When Ti₂Ga [No. 194] is calculated with GGA-PBE, the lattice constant a is 4.531 angstrom and the unit-cell edge length c is 5.466 angstrom. Experiment gives it a = 4.514 Å (B8_2 (Ni2In type)).
When NdVO₄ [No. 141] is calculated with revPBE, the lattice constant a is 7.490 angstrom and the unit-cell edge length c is 6.493 angstrom. Measurements on NdVO4 (I41/amd) find a = 7.331, c = 6.436 Å (zircon, powder XRD Rietveld).
We ran HSE06+D3 on Sc₃CrO₆ [No. 148] and found that its lattice constant a is 8.696 angstrom and its unit-cell edge length c is 10.129 angstrom. Experimentally, Sc3CrO6 (R-3) has a = 8.82, c = 10.22 Å.
We ran GGA-PBEsol on CdO [Fm-3m] and found that its lattice constant a is 4.690 angstrom. Experiment gives CdO (Fm-3m) a = 4.694 Å (298 K).